## Si0.5Ge0.5(100) with all dimers as OH–Si–Ge–H, alternating in orientation along the row, surface Ge atom (bonded to H and 2 Ge, and to C of the adsorbate; 1.4 Å below the adsorbate-free surface's top heavy atom) beside reacted CO (inserted into a surface Ge-Si bond), coverage 0.82 × 10¹⁴ cm⁻²
r2SCAN on r2SCAN+rVV10 geometries results
remark: one random arrangement of the alloy; other products may be lower
Ge Bader charge (ground state): 0.58 e
final-state Bader charge of Ge, including the core-hole charge: 0.34 e

## OH/H-terminated Ge(100)-(2×1) (one of each per dimer, all OH on the same side of the dimer row), surface Ge atom (bonded to 3 Ge, and to Si of the adsorbate; 1.6 Å below the adsorbate-free surface's top heavy atom) beside reacted Si2H6 (split into H3OSi (with OH from the slab, on Ge) and H4Si (with no bond to the surface)), coverage 0.78 × 10¹⁴ cm⁻²
r2SCAN on r2SCAN+rVV10 geometries results
remark: other products may be lower
Ge Bader charge (ground state): -0.17 e
final-state Bader charge of Ge, including the core-hole charge: -0.63 e